DFT results

Formula & Space group & Functional & Remark & Result \\
\hline
wolframite-type InVO$_{4}$ & P2/c, monoclinic & HSE06 hybrid DFT & - & electronic dielectric constant 5.47; optical index n 2.34; birefringence Δn 0.163; normal-incidence reflectance below the band gap 0.161; high-frequency polarizability α$_{∞}$ 9.41 Å³ per formula unit \\
orthorhombic BaCa$_{2}$MgTe$_{4}$ & Cmcm, orthorhombic & r2SCAN and r2SCAN+rVV10 & has imaginary modes & electronic dielectric constant 5.81; optical index n 2.41; birefringence Δn 0.016; normal-incidence reflectance below the band gap 0.171; high-frequency polarizability α$_{∞}$ 40.3 Å³ per formula unit; max. polar LO freq. 296 1/cm \\